Mg4La2AlInO2 (space group I4/mmm) by MACE-MPA-0 (machine-learned potential) → lowest optical phonon at the zone centre (negative if imaginary) -41.22 cm⁻¹
TaCrC (space group P3m1), (11-20) plane strained biaxially by +1.5%, remaining dimensions unchanged by PET-OMat-S (machine-learned potential) → lowest optical phonon at the zone centre (negative if imaginary) 157.7 cm⁻¹
CsRb2KH4 (space group P4/mmm) by r²SCAN → lowest optical phonon at the zone centre (negative if imaginary) 39.24 cm⁻¹
Ni2In3 (space group P-3m1), -0.8% uniaxial strain along [11-20] by MACE-MPA-0 (machine-learned potential) → lowest optical phonon at the zone centre (negative if imaginary) 96.46 cm⁻¹
beta′-MoO3 (space group P21/c) by r²SCAN → lowest optical phonon at the zone centre (negative if imaginary) 40.81 cm⁻¹
CuRhPt2Al4 (space group P4mm) by PET-OMat-S (machine-learned potential) → lowest optical phonon at the zone centre (negative if imaginary) 58.25 cm⁻¹
tetrafluorogermane (space group I-43m) by LDA → lowest optical phonon at the zone centre (negative if imaginary) 145.1 cm⁻¹
TiGaSi (space group Cmcm), (001)-plane biaxial strain: +1.2% by r²SCAN → lowest optical phonon at the zone centre (negative if imaginary) 104.0 cm⁻¹
RbMg4Sb3 (space group P4/mmm), pressurized to 8 GPa by vdW-DF2 → lowest optical phonon at the zone centre (negative if imaginary) 65.87 cm⁻¹
TiNi3Al2 (space group P4/mmm) by r²SCAN → lowest optical phonon at the zone centre (negative if imaginary) 125.5 cm⁻¹
VGaF6 (space group R-3), +1.5% biaxial strain in the (0001) plane by LDA (remark: doubtful: it relaxed to a cell whose proportions differ from the given one's by over 8%) → lowest optical phonon at the zone centre (negative if imaginary) 171.5 cm⁻¹
CuAl3As2Te2 (space group P-4m2), lattice parameters set to CuGa3As2Te2 values by PBEsol → lowest optical phonon at the zone centre (negative if imaginary) 49.35 cm⁻¹
LaHBrI (space group R3m), at 0.5 GPa by rVV10 → lowest optical phonon at the zone centre (negative if imaginary) 80.36 cm⁻¹
MgZn3O4 (space group P-4m2) by r²SCAN → lowest optical phonon at the zone centre (negative if imaginary) 104.8 cm⁻¹, mean electronic relative permittivity 3.877, long-wavelength refractive index (mean over directions) 1.969
Ni2AlSi2 (space group P-3m1) by HSE06 → lowest optical phonon at the zone centre (negative if imaginary) 98.23 cm⁻¹
chalcopyrite zinc germanium diarsenide, pressurized to 2 GPa by PBEsol → lowest optical phonon at the zone centre (negative if imaginary) 63.11 cm⁻¹
InMgF3 (space group Pm-3m) by PET-MAD-S 1.6 (machine-learned potential) → lowest optical phonon at the zone centre (negative if imaginary) 67.87 cm⁻¹
SrGaPO (space group P3m1) by PBEsol → lowest optical phonon at the zone centre (negative if imaginary) 102.6 cm⁻¹, mean electronic relative permittivity 7.214, long-wavelength refractive index (mean over directions) 2.686, birefringence (extraordinary less ordinary index) -0.636
ε-iron monosilicide (space group P213), (001)-plane biaxial strain: +3% by PBEsol → lowest optical phonon at the zone centre (negative if imaginary) 192.8 cm⁻¹
Hf3Sb (space group Pm-3n) by r²SCAN → lowest optical phonon at the zone centre (negative if imaginary) 77.76 cm⁻¹
Mo2GaC (space group C2/m) by PBEsol (remark: doubtful: it relaxed to a cell whose proportions differ from the given one's by over 8%) → lowest optical phonon at the zone centre (negative if imaginary) 73.01 cm⁻¹
Mn2FeGa (space group F-43m) by PBEsol (remark: doubtful) → lowest optical phonon at the zone centre (negative if imaginary) 196.8 cm⁻¹
CsLiPtF6 (space group P312) by r²SCAN → lowest optical phonon at the zone centre (negative if imaginary) 45.90 cm⁻¹
HfRhBi (space group F-43m) by LDA → lowest optical phonon at the zone centre (negative if imaginary) 140.5 cm⁻¹
RuAl2 (space group Fddd), -1.5% uniaxial strain along [010] by r²SCAN → lowest optical phonon at the zone centre (negative if imaginary) 130.1 cm⁻¹
TaAlPt3 (space group Cmcm), lattice parameters set to TaAlRu3 values by SevenNet-0 (machine-learned potential) → lowest optical phonon at the zone centre (negative if imaginary) -53.11 cm⁻¹
CdHg2Be2Te5 (space group R3m) by r²SCAN → lowest optical phonon at the zone centre (negative if imaginary) 14.89 cm⁻¹
LaCuS2 (space group P3m1), +2.25% shear strain between [0001] and [1-100] by r²SCAN → lowest optical phonon at the zone centre (negative if imaginary) 50.32 cm⁻¹
Sr2SnS3Se (space group Ama2) by PBEsol → lowest optical phonon at the zone centre (negative if imaginary) 26.76 cm⁻¹
SnGeSeTe (space group Pmc21) by rVV10 → lowest optical phonon at the zone centre (negative if imaginary) 24.08 cm⁻¹
In3GaAl2N6 (space group P3m1), (0001) plane strained biaxially by +2.4%, remaining dimensions unchanged by r²SCAN → lowest optical phonon at the zone centre (negative if imaginary) 58.00 cm⁻¹
BaHgIn3 (space group I-4m2) by r²SCAN → lowest optical phonon at the zone centre (negative if imaginary) 23.46 cm⁻¹